Simulation summary

When CdO (Fm-3m) is measured, the mean surface energy is 0.5 J/m² (rough surface enthalpy from heat of dissolution of powder, heat of solution calorimetry). When a CdO(110) slab [Fm-3m] (8.3 Å film) is calculated with PBEsol, the specific surface energy is 1.4 J m⁻². When ZnSe (F-43m) is measured, the surface energy is 0.6 J/m² ((110) face, fracture energy, fracture experiments). We ran PET-MAD-S 1.6 (machine-learned potential) on a 2H-ZnSe(10-10) slab (6.9 Å film) and found that its specific surface energy is 0.4 J m⁻². When Nd3InN [Pm-3m] is calculated with MACE-MPA-0 (machine-learned potential), the heat of formation is -0.9 eV/atom. When the (11-20) surface of MnCo [P-6m2] (6.1 Å film) is calculated with PBEsol (remark: doubtful), the average nearest-neighbor distance ⟨d_NN⟩ is 2.324 angstrom, the slab thickness between the outermost nuclei is 4.665 angstrom and the shortest interatomic distance d_min is 2.291 angstrom.